Calculated properties

tetragonal Hf1 N1 Nb2 in P4/nmm was studied in r2SCAN, where its calculated density equals 10.41 g cm⁻³, its average nearest-neighbor distance equals 2.329 Å, its a-axis length equals 3.276 Å, its c lattice constant equals 11.24 Å and its average distance from the Nb site to its first coordination shell equals 2.753 Å.

Within r2SCAN+rVV10, rhombohedral Hg1 Se1 Sn4 Te4 in R3m is found to have an average DOS within approximately ±0.2 eV of the Fermi level of 0.211 states/eV per atom.

monoclinic Cd1 Mg1 Se1 Te3 Zn2 in Cm was studied in r2SCAN, where its calculated density equals 5.090 g cm⁻³, its average nearest-neighbor distance equals 2.592 Å, its a-axis length equals 8.752 Å, its b equals 8.697 Å, its c lattice constant equals 7.629 Å and its lattice angle β of the conventional cell equals 125.0 deg.

orthorhombic ZnGeN2 in Pna21 (+2% uniaxial strain along [100], other dimensions held) was studied in PBEsol, where its minimum optical phonon frequency ω_min at the Γ point (imaginary modes negative) equals 126.0 1/cm, its average ε∞ equals 6.171 and its long-wavelength refractive index n∞ averaged over polarisation directions equals 2.484. As measured, ZnGeN2 (Pna21) has a refractive index of 2.34 (film, at 632.8 nm, in the basal plane, TM guided mode, assumed to be n_y).

tetragonal Co4 Cu1 Sc5 in P4/mmm was studied in r2SCAN+rVV10, where its ΔEf equals -0.26 eV per atom.

tetragonal Ag1 Ba1 Cd2 Ge1 in I4mm was studied in r2SCAN, where its calculated density equals 7.096 g cm⁻³, its average nearest-neighbor distance equals 2.890 Å, its a-axis length equals 4.628 Å, its c lattice constant equals 11.86 Å and its average of the 4 shortest interatomic distances from the Cd site equals 2.835 Å.

orthorhombic Ge3 N2 O3 in Cmcm was studied in HSE06, where its θD^el equals 569.5 K.

Within PBEsol, WAlS4 in P21/c is found to have an average volume per atom of 17.7 Å³/atom.

HfTi2Cu3 in P-3m1 was studied in PET-OMat-S (machine-learned potential) (remark: without LO-TO splitting), where its highest phonon wavenumber at q = 0 (without LO–TO splitting) equals 219 1/cm.

monoclinic Se4 Te1 W1 in P2/m was studied in vdW-DF3-opt2, where its average DOS within approximately ±0.4 eV of the Fermi level equals 0.501 states/eV per atom.

Within r2SCAN, rhombohedral Cu4 P2 Sr1 in R-3m is found to have a ΔEf of -0.47 eV per atom.

Within r2SCAN, Cd3S2Se in P31m is found to have an a-axis length of 7.311 Å, a c lattice constant of 6.872 Å, a calculated density of 5.015 g cm⁻³ and an average nearest-neighbor distance of 2.560 Å.

Within r2SCAN, hexagonal iron(II) telluride in P63/mmc (on the lattice of PdTe) is found to have an average DOS within approximately ±0.2 eV of the Fermi level of 1.816 states/eV per atom, a Fermi velocity averaged over the Fermi surface of 1.810 10⁵ m/s, an electron spin polarization in an energy window around EF of -68.04 % and a maximum local spin moment of 3.151 μB. In experiments on unstrained FeTe (P4/nmm), the ordered moment is 2 μB (for Fe, approximate, slightly off-stoichiometric).

MgHgSn2As3P in P1 (+2.25% biaxial strain in the (001) plane, other dimensions held) was studied in r2SCAN, where its average nearest-neighbor distance equals 2.606 Å, its d_min(Mg–first shell) equals 2.591 Å and its longest Mg bond length in the first coordination shell equals 2.676 Å.

tetragonal Ba2 Ge1 Mg4 Si3 Sr2 in I4mm was studied in r2SCAN, where its calculated band gap equals 0.00 eV.

cubic Cu1 Rh1 Y1 Zn1 in F-43m was studied in r2SCAN, where its calculated band gap equals 0.00 eV.

Within r2SCAN+D3(BJ), orthorhombic Ca1 Mg1 O6 Pd2 in Amm2 (remark: without LO-TO splitting) is found to have a highest phonon wavenumber at q = 0 (without LO–TO splitting) of 697 1/cm.

monoclinic La1 O10 Pd4 Y3 in Pm (+2.4% biaxial strain in the (001) plane, other dimensions held) was studied in PBE0, where its calculated band gap equals 3.49 eV.

NaBaIrH6 in F-43m was studied in PET-MAD-S 1.6 (machine-learned potential), where its average volume per atom equals 13.2 Å³/atom.

tetragonal Ag5 Al1 in P4/mmm was studied in EAM (force field), where its average volume per atom equals 16.9 Å³/atom.

triclinic Cl5 Co1 F1 Sn1 in P1 was studied in PBEsol, where its calculated band gap equals 0.15 eV.

Within r2SCAN, tetragonal Ge1 Si7 Ta2 W2 in I4mm is found to have an average volume per atom of 14.1 Å³/atom.

monoclinic Al1 Ga1 In2 Se4 in C2 was studied in MACE-MPA-0 (machine-learned potential), where its bulk modulus B0 equals 16 GPa.

rock-salt zirconium monoxide was studied in LDA, where its average DOS within approximately ±0.4 eV of the Fermi level equals 0.485 states/eV per atom and its ω_max(Γ) of the simulation cell equals 427.9 1/cm.

Within PBEsol, monoclinic Ag3 Al2 Sn1 Sr6 in C2 is found to have a bulk modulus B0 of 29 GPa.

Within N12, trigonal Mo1 Re2 S5 Te1 in P3m1 is found to have an average DOS within approximately ±0.2 eV of the Fermi level of 0.581 states/eV per atom, an electron spin polarization in an energy window around EF of 11.22 % and a maximum local spin moment of 0.362 μB.

Within r2SCAN, rhombohedral Cd2 S3 Se1 Zn2 in R3m is found to have a minimum optical phonon frequency ω_min at the Γ point (imaginary modes negative) of 34.47 1/cm, an average ε∞ of 5.740 and a long-wavelength refractive index n∞ averaged over polarisation directions of 2.396.

Within HSE06+D3, trigonal Ca2 In2 S5 in P-3m1 (+1.6% biaxial strain in the (0001) plane) is found to have an a-axis length of 4.080 Å, a c lattice constant of 16.05 Å, a calculated density of 3.373 g cm⁻³, an average nearest-neighbor distance of 2.555 Å, a d_min(In–first shell) of 2.363 Å and a longest In bond length in the first coordination shell of 2.556 Å.

cubic Ca1 Cu4 Pd1 in F-43m (on the lattice of CaPdAg4) was studied in PBEsol (remark: without LO-TO splitting), where its highest phonon wavenumber at q = 0 (without LO–TO splitting) equals 146 1/cm.

Within r2SCAN, tetragonal Eu1 Ga3 La2 in P4/mmm is found to have a C13 of 39.86 GPa, a C33 of 68.81 GPa, a C44 of 38.91 GPa, a maximum local spin moment of 6.906 μB, a Hill-averaged Poisson ratio of 0.265 and a polycrystalline longitudinal sound velocity of 3.604 km s⁻¹.

tetragonal hafnium diantimonide in I4/mcm was studied in HSE06, where its C33 equals 140.7 GPa, its C44 equals 46.33 GPa, its Hill-averaged Poisson ratio equals 0.274, its polycrystalline longitudinal sound velocity equals 4.137 km s⁻¹, its transverse acoustic velocity vT in polycrystalline form equals 2.307 km s⁻¹ and its θD^el equals 266.6 K.

Within HSE06, hexagonal Ag5 In1 in P-62m is found to have an average volume per atom of 18.3 Å³/atom.